Computed values

HfZrN2 [P-6m2], Ti_Hf, 1 out of 9 by GGA-PBEsol -> N(E) within ~0.4 eV of EF 0.264 states/eV per atom
ZrTaSeTe3 [P3m1], Te_Ta^0, supercell size: 24 atoms by r2SCAN+D3(BJ) -> N(E) within ~0.4 eV of EF 0.413 states/eV per atom
As3Se2 [R-3m], V_Se^0, supercell size: 35 atoms by DFT-LDA -> N(E) within ~0.4 eV of EF 0.357 states/eV per atom
AgAl2Cu2 [P4/m] by DFT-LDA -> N(E) within ~0.4 eV of EF 0.203 states/eV per atom
BaCo2Ga9 [P6/mmm], Ga_Co^0, supercell size: 24 atoms by HSE -> N(E) within ~0.4 eV of EF 0.278 states/eV per atom
CaPt2O4 [P42/mmc], Pt_Ca^0, supercell size: 28 atoms by r²SCAN -> N(E) within ~0.4 eV of EF 0.529 states/eV per atom
Ti15In6BiAs2 [Fmmm] by GGA-PBEsol -> N(E) within ~0.4 eV of EF 0.863 states/eV per atom, G_VRH 57.40 GPa, modulus of elasticity (Hill average) 148.3 GPa, highest Γ-point phonon frequency of the simulation cell 284.3 cm⁻¹, mixing energy relative to Ti5In2Bi and Ti5In2As in the I4/mmm structure 8.384 meV per atom, ν_VRH 0.292
CaPd6Cu6 [C2/m], V_Cu^0 (site 1 of 2), supercell size: 26 atoms by GGA-PBEsol (remark: doubtful: the average over energy may be far from the value at the Fermi level itself, and can even change the other way) -> N(E) within ~0.4 eV of EF 0.489 states/eV per atom
CoNi7 [P-6m2] by v2-sregTM -> N(E) within ~0.4 eV of EF 1.430 states/eV per atom, spin polarisation in the vicinity of the Fermi level -74.70 %, largest atomic spin magnetic moment 1.856 Bohr magnetons
Ti3AlC [R-3m], Cl_C, 1 out of 7 by r2SCAN+SOC -> N(E) within ~0.4 eV of EF 0.806 states/eV per atom
V8W [I4/mmm], Cr substituting for V (14-fold site), 1 in 24 by BEEF-vdW -> N(E) within ~0.4 eV of EF 1.439 states/eV per atom
Sc3Cu7Zn2 [C2/m], V_Cu^0 (7-fold site), supercell size: 36 atoms by r²SCAN -> N(E) within ~0.4 eV of EF 0.628 states/eV per atom